r2SCAN+rVV10 predicts that the band of the torsion of OH bonded to Si (mixed with the Hf-C stretch of CH3 bonded to Hf; one mode per cell) at the reacting site after the step O-H* + Hf(MeCp)2Me(OMe) → O-Hf(MeCp)2Me* + MeOH on Q³ α-cristobalite SiO$_{2}$(101) surface (4.9 SiOH nm⁻²) (1.6 nm² cell) (remark: not checked against measurements; the product may have lower forms) has an IR band intensity per simulation cell (electric field along the surface normal) of 1.0 km/mol.